With DFT (r2SCAN), we obtain for PaVCo$_2$H$_6$ (protactinium vanadium cobalt hydride) (space group R$\bar{3}$m) a magnetic moment of 0.40 μB/atom.
With DFT (r2SCAN), we obtain for RbNi(CN)₂Br (space group I4/mmm, no. 139) a magnetic moment of 0.00 μB/atom.
With DFT (r2SCAN), we obtain for La2CoCuN (space group P4/mmm) a magnetic moment of 0.00 μB/atom.
Calculations on BaAcCrO$_4$ (barium actinium chromium oxide) (space group I4mm) with r2SCAN+U yield a magnetic moment of 0.00 μB/atom.
With DFT (r2SCAN), we obtain for intermetallic YHf$_2$Fe$_9$ (space group R$\bar{3}$m) a magnetic moment of 1.52 μB/atom.
With r2SCAN+rVV10, we obtain for 1T-VSeS a magnetic moment of 0.35 μB/atom.
Calculations on Tl$_2$FeSnF$_6$ (thallium iron tin fluoride) (space group Pmmn) with r2SCAN+U yield a magnetic moment of 0.00 μB/atom.
With DFT (r2SCAN), we obtain for intermetallic Y$_8$NiCu$_2$ (space group C2/m) a magnetic moment of 0.00 μB/atom.
Calculations on Co5Si (space group Pmmn) with DFT (r2SCAN) yield a magnetic moment of 1.37 μB/atom.
Calculations on NpPO4 (space group P21/c) with DFT (r2SCAN) yield a magnetic moment of 0.00 μB/atom.
Calculations on KCu$_2$FeCl$_6$ (potassium copper iron chloride) (space group P$\bar{1}$) with r2SCAN+U+rVV10 yield a magnetic moment of 0.50 μB/atom.
Calculations on Y4RhIr (space group C2/c) with DFT (r2SCAN) yield a magnetic moment of 0.08 μB/atom.
Calculations on AgPdO(PO$_4$) (space group P$\bar{1}$) with DFT (r2SCAN) yield a magnetic moment of 0.00 μB/atom.
With DFT (r2SCAN), we obtain for HfMn$_2$B$_2$ (hafnium manganese boride) (space group I4/mmm) a magnetic moment of 0.00 μB/atom.
Calculations on intermetallic VMn$_3$Ni$_{12}$ (space group P4/mmm) with DFT (r2SCAN) yield a magnetic moment of 0.00 μB/atom.
Calculations on intermetallic FeNiPd$_{14}$ (space group Amm2) with DFT (r2SCAN) yield a magnetic moment of 0.58 μB/atom.